Simulation summary

Mn2VSbO6 [P21/c] by r2SCAN+U -> distance to the next valence band of its spin 0.00 eV
As2IrSi3 [P1] by r2SCAN shifted to the HSE06 gap -> refractive index at long wavelengths 3.89, electronic permittivity 15.1, refractive index at 589 nm 4.46, birefringence at long wavelengths 0.221, birefringence at 589 nm 0.088, onset of direct absorption at 1 per μm 1.58 eV
C12H12FNO3 [P-1] by r2SCAN+rVV10 shifted to the HSE06 gap -> refractive index at long wavelengths 1.81, electronic permittivity 3.28, refractive index at 589 nm 1.91, birefringence at long wavelengths 0.580, birefringence at 589 nm 0.749, onset of direct absorption at 1 per μm 3.21 eV
S7Sc5 [C2/m] by r2SCAN -> colour CIELAB (L*) 56, colour CIELAB (a*) 0.00, colour CIELAB (b*) -11, colour CIELAB (C*) 11
Li6O6Pu [R-3m] by HSE06 -> theoretical band gap 2.90 eV
O16Sr2Ti7 [R-3] by r2SCAN shifted to the HSE06 gap -> onset of direct absorption at 1 per μm 4.29 eV, theoretical onset above band gap 0.13 eV, onset of direct absorption at 10 per μm 4.46 eV, direct absorption at 589 nm 0.00 per μm, efficiency of an ideal solar cell 0.5 μm thick by direct absorption 0.0 %
CuAuSb3 [P-6c2], 121Sb Mössbauer spectrum by r2SCAN -> isomer shift against InSb (Sb) -3.19 mm/s, quadrupole coupling (Sb) 4.62 mm/s, field gradient Vzz (Sb) -10.5 ×10²¹ V/m², field gradient's asymmetry (Sb) 0.07
Ca2FeO6Pt [P21/c] by r2SCAN+U -> elastic constant (C46) -4.6 GPa
CsKLiCl3 [Cmcm] by r2SCAN+rVV10 -> electron mass (along a) 0.45 m_e, electron mass (along c) 0.47 m_e, electron mass (along b) 0.47 m_e
ZnAl2Se3S [P1] by r2SCAN -> elastic constant (C44) 40.2 GPa, elastic constant (C55) 40.3 GPa, elastic constant (C66) 38.9 GPa, elastic constant (C14) 0.5 GPa, elastic constant (C15) -3.3 GPa, elastic constant (C16) 2.6 GPa
O7TeY3 [Cmcm] by r2SCAN -> daylight through a 10 nm film 95 %, width of hyperbolic range 0.70 eV, mean interband ε2 from 800 to 2500 nm 0.01
V6WMo [P4/mmm] by r2SCAN -> volume 13.9 Å³/atom